DFT results

formula & space group & case & theory & result \\
\hline
TiWC2 & R-3m & - & r²SCAN & density 10.48 g/cc; atomisation energy per atom 7.53 eV/atom; density of states at the Fermi energy 0.189 per eV per atom \\
LiHf₃N₄ (lithium hafnium nitride) & #221 & - & r²SCAN & density 11.26 g/cc; energy relative to competing phases 41 meV/atom; atomisation energy per atom 6.76 eV/atom; density of states at the Fermi energy 0.11 per eV per atom \\
Ta₁₄InGa₃SnC₁₀ & #156 & - & r²SCAN & density 13.16 g/cc; energy relative to competing phases 17 meV/atom; atomisation energy per atom 7.56 eV/atom; density of states at the Fermi energy 0.24 per eV per atom \\
AgPt₂Se₃ (silver platinum selenide) & #164 & - & r2SCAN+rVV10 & density 10.00 g/cc; energy relative to competing phases -13 meV/atom; atomisation energy per atom 4.28 eV/atom \\
Co-Ni-Cu compound Co₃NiCu₈ & #164 & - & r²SCAN & density 9.14 g/cc; atomisation energy per atom 4.09 eV/atom; density of states at the Fermi energy 0.42 per eV per atom \\
KNaLa₂Ag(BO₃)₃ & #46 & - & r²SCAN & density 4.63 g/cc; energy relative to competing phases 27 meV/atom; atomisation energy per atom 6.04 eV/atom \\
La-Pb compound La₄Pb₃ & #220 & - & r²SCAN & density 7.99 g/cc; atomisation energy per atom 4.30 eV/atom; density of states at the Fermi energy 0.05 per eV per atom \\
rhodium(III) fluoride (RhF₃) & #221 & ISPIN = 1 & r²SCAN & density 4.32 g/cc; atomisation energy per atom 3.61 eV/atom; density of states at the Fermi energy 0.638 per eV per atom \\
Ca₇BeMn₈Te₈O₄₈ & #1 & - & r2SCAN+U & density 4.74 g/cc; energy relative to competing phases 27 meV/atom \\
Y₄Ag₃F₁₈ (yttrium silver fluoride) & #217 & - & r²SCAN & density 5.62 g/cc; energy relative to competing phases 85 meV/atom; atomisation energy per atom 4.90 eV/atom \\
Ag₃TaTe₄ (silver tantalum telluride) & #6 & ISPIN = 1 & r²SCAN & density 7.88 g/cc; atomisation energy per atom 3.25 eV/atom; density of states at the Fermi energy 0.06 per eV per atom \\
Li19Cd10In2Sn8SbS39 & P1 & - & r²SCAN & density 3.47 g/cc; atomisation energy per atom 3.38 eV/atom \\